First-principles data

Crystal	Space group	Functional	Result
HgV$_{2}$O$_{6}$ (mercury(II) metavanadate)	Pbca	r²SCAN	principal component of the electric field gradient at the mercury site -49.6 ×10²¹ V/m²; asymmetry parameter of the electric field gradient at Hg 0.35; magnitude of the Hg quadrupole coupling constant 464 MHz; position of the highest-frequency peak in the mercury NQR spectrum 237 MHz
CoIr3	Pm-3m	r²SCAN	principal component of the electric field gradient at the cobalt site -0.55 ×10²¹ V/m²; position of the highest-frequency peak in the cobalt NQR spectrum 1.19 MHz; principal component of the electric field gradient at the iridium site -9.12 ×10²¹ V/m²; asymmetry parameter of the electric field gradient at Ir 0.02